First-principles data

crystal & symmetry & system & theory & remark & result \\
\hline
Zn3TeS2 & Cc & F on Te's site & r²SCAN with HSE06 band edges & - & trap level E$_t$ − E$_v$ (+/-) 1.84 eV; trap depth E$_c$ − E$_t$ (+/-) 0.73 eV \\
zircon-type HfSiO$_4$ & - & defect pair of the hydrogen interstitial and the silicon vacancy & r2SCAN & the host may rearrange around v_Si–H_i(0) & trap level E$_t$ − E$_v$ (0/3-) 1.77 eV \\
Li4Ca(BO3)2 & Pnnm & Ca on Li's site, site 4g at 0.17 0.45 0 & DD-RSH-CAM & - & trap level E$_t$ − E$_v$ (+/0) 7.76 eV; trap depth E$_c$ − E$_t$ (+/0) 1.51 eV; trap level E$_t$ − E$_v$ (0/-) 7.89 eV; trap depth E$_c$ − E$_t$ (0/-) 1.38 eV \\
β-SrCN$_2$ & - & lithium at the strontium position & DD-RSH-CAM & further charges may be stable & trap level E$_t$ − E$_v$ (0/-) 1.58 eV; trap depth E$_c$ − E$_t$ (0/-) 4.40 eV \\